Compound	Space group	Case	Functional	Result
In3CuSr	I4mm	with the lattice vectors of LaCuIn3	r2SCAN	bulk resistivity × MFP, c direction 14.58 10⁻¹⁶ Ω m²
Ga2Au2ScY	P-3m1	with the lattice vectors of YScCu2Ga2	r2SCAN	density of states N(E) averaged over approximately E_F ± 0.2 eV 0.315 states/eV per atom; Drude plasma energy ħω_p averaged over directions 4.583 eV; intraband plasma frequency ω_p (E ∥ ab) 4.731 eV; ħω_p,c 4.273 eV; ⟨ρλ⟩ (orientational average) 17.34 10⁻¹⁶ Ω m²; basal-plane ρλ 17.44 10⁻¹⁶ Ω m²
scheelite-type WBaO4	-	(001) plane strained biaxially by -3%	r2SCAN	strain perpendicular to the (001) plane 3.280 %
GaInK2H4	Amm2	-	rSCAN	effective mass of electrons 0.14 m0